monoclinic Ca3TeO6(10-1) slab (space group P21/c), outermost layer O, subsurface O, O and Ca, from the bulk band edges by hybrid DFT (HSE06) => EA 2.0 eV
L12 LaPd3(100) slab, outermost layer half a layer of Pd, subsurface LaPd by DFT (r2SCAN) => surface energy 1.5 J/m^2
C10H8Dy2N4O14S (space group C2/c), C vacancy, site 8f at 0.08 0.48 0.09 by r2SCAN+rVV10 with HSE06 band edges (remark: 4f levels left out) => (+/0) thermodynamic transition level above the valence band edge 0.49 eV, (+/0) thermodynamic transition level below the conduction band edge 4.03 eV, (0/−) thermodynamic transition level above the valence band edge 3.29 eV, (0/−) thermodynamic transition level below the conduction band edge 1.23 eV
hexagonal Ba3In2Al3(10-11) slab (space group P63/mmc), outermost layer Ba, subsurface In by DFT (r2SCAN) => workfunction 2.7 eV
orthorhombic ThAu(110) slab (space group Cmcm), outermost layer Th, subsurface Au by DFT (r2SCAN) => mean in-plane tensile surface stress 1.6 N/m
monoclinic In2Sn3S7(100) slab (space group P21/m), outermost layer S, subsurface SnS by DFT (r2SCAN) => shift of the outer S atoms toward the vacuum, relative to the slab midplane 0.29 angstrom
orthorhombic MgSiAsP (space group I212121), arsenic antisite on the phosphorus site, defect formation energy minimized over growth conditions by r2SCAN with HSE06 band edges => midgap formation energy 0.00 eV
orthorhombic SrPdO3(010) slab (space group C2221), outermost layer half a layer of Sr2O2, subsurface 2 O by DFT (r2SCAN) => surface energy 1.0 J/m^2
beta-Sr2SiO4(001) slab (space group P21/c), outermost layer Sr, subsurface O by DFT (r2SCAN) => surface energy 0.9 J/m^2
tetragonal TiAu2(101) slab (space group I4/mmm), outermost layer Au, subsurface Au by DFT (r2SCAN) => workfunction 4.6 eV
cubic Cs2TaCl6(331) slab (space group Fm-3m), outermost layer 2 Cl, subsurface CsCl, from the bulk band edges by hybrid DFT (HSE06) => EA 3.6 eV
monoclinic Ba2CrO4(010) slab (space group P21/c), outermost layer half a layer of Ba2O2, subsurface Ba, pattern: 2 of 2 that end so, from the bulk band edges by r2SCAN+U => IP 2.4 eV
Ba5V3O12F apatite(0001) slab, outermost layer half a layer of Ba, subsurface 3 O, from the bulk band edges by DFT (r2SCAN) => EA 1.2 eV
hexagonal Zn2Mo3O8(11-20) slab (space group P63mc), outermost layer O, subsurface half a layer of O and Mo, from the bulk band edges by r2SCAN+U => EA 3.6 eV; vs experimental value: Zn2Mo3O8 (P63mc): electron affinity = 4.4 eV (polycrystalline film, from UPS valence band edge and optical gap)
cubic Ti6Pt7Al16(110) slab (space group Fm-3m), outermost layer Ti2Pt3Al8, subsurface Ti2Al2 by DFT (r2SCAN) => workfunction 4.5 eV
tetragonal BaHfN2(101) slab (space group P4/nmm), outermost layer Ba, subsurface N by DFT (r2SCAN) => depth of empty surface states below the conduction band minimum 0.21 eV, mean in-plane tensile surface stress 2.1 N/m
triclinic C12H12Br2N2Zn(01-1) slab (space group P-1), outermost layer Br, subsurface H, H (out of 3 H), half a layer of C, C, ZnH (out of ZnCH2), N, H, CBr, CH2 (out of CH3) and 2 C, from the bulk band edges by r2SCAN+rVV10 => IP 6.9 eV
BaSn2 (space group P-3m1), (01-11) surface, ending in Sn over Ba by DFT (r2SCAN) => mean in-plane tensile surface stress 0.9 N/m
cubic Mg3ZnS4 (space group P-43m), lithium dopant on a magnesium site by r2SCAN with HSE06 band edges => (0/−) thermodynamic transition level above the valence band edge 1.13 eV, (0/−) thermodynamic transition level below the conduction band edge 2.97 eV
rhombohedral CdGaAsS (space group R3m), indium dopant on a cadmium site by r2SCAN with HSE06 band edges => (+/0) thermodynamic transition level below the conduction band edge 0.01 eV
Sr2Al6O11 (space group Pnnm), neutral Al vacancy, site 8h at 0.01 0.43 0.32, Al-rich by DFT (r2SCAN) => formation energy 12.1 eV
sinoite (Si2ON2), phosphorus dopant on a silicon site by r2SCAN with HSE06 band edges => (+/−) thermodynamic transition level above the valence band edge 4.70 eV, (+/−) thermodynamic transition level below the conduction band edge 1.91 eV
2H-WSe2, boron in an interstitial position by r2SCAN+rVV10 with HSE06 band edges (remark: further charges may be stable) => unpaired electron number in the q = +1 state 0.00, unpaired electron number in the q = 0 state 1, unpaired electron number in the q = -1 state 0.00
pyrite-type MgTe2, bromine dopant on a tellurium site by r2SCAN+rVV10 with HSE06 band edges => unpaired electron number in the q = +1 state 0.00, unpaired electron number in the q = 0 state 1, unpaired electron number in the q = -1 state 0.00
hexagonal ErCuGe(0001) slab (space group P63mc), outermost layer half a layer of Er, subsurface Cu and, on the other side, outermost layer half a layer of Er, subsurface Ge by DFT (r2SCAN) => mean surface excess energy per unit area 1.72 J/m^2, average isotropic surface stress (positive = tensile) 1.2 N/m
α-Al2O3, complex of a zirconium dopant on an aluminum site and a nitrogen dopant on an oxygen site by hybrid DFT (HSE06) (remark: N_O–Zr_Al(+4) may not be converged; the host may rearrange around N_O–Zr_Al(+4); N_O(+4) may not be converged) => binding energy of the complex (Fermi level at the valence band maximum, > 0 is attractive) -0.59 eV
Ti5Al2C3 MAX phase(10-11) slab, outermost layer half a layer of Ti, subsurface Al, Ti and Ti by DFT (r2SCAN) => workfunction 3.6 eV
Pb3SnTe4 (space group Pm-3m), (100) surface, ending in Pb2Te2 over PbSnTe2, from the bulk band edges by r2SCAN+rVV10 => EA 3.6 eV
KErO2 (space group R-3m), interstitial O by hybrid DFT (HSE06) (remark: further charges may be stable; 4f levels left out) => (+/0) thermodynamic transition level above the valence band edge 0.71 eV, (+/0) thermodynamic transition level below the conduction band edge 4.93 eV, (0/2−) thermodynamic transition level above the valence band edge 3.48 eV, (0/2−) thermodynamic transition level below the conduction band edge 2.16 eV
monoclinic Mg2Pt3O8 (space group C2/m), hydrogen in an interstitial position by DD-RSH-CAM => (+/0) thermodynamic transition level above the valence band edge 2.53 eV, (+/0) thermodynamic transition level below the conduction band edge 1.60 eV, (0/−) thermodynamic transition level above the valence band edge 3.37 eV, (0/−) thermodynamic transition level below the conduction band edge 0.76 eV
monoclinic Ba6Pd2Au (space group C2/m) by r2SCAN+rVV10 => nearest-neighbour Ba–Pd distance 3.14 angstrom, nearest-neighbour Ba–Au distance 3.23 angstrom
trigonal Zn2TeSe (space group P3m1), nitrogen dopant on a selenium site by r2SCAN+rVV10 with HSE06 band edges => (0/−) thermodynamic transition level above the valence band edge 0.08 eV, (0/−) thermodynamic transition level below the conduction band edge 1.42 eV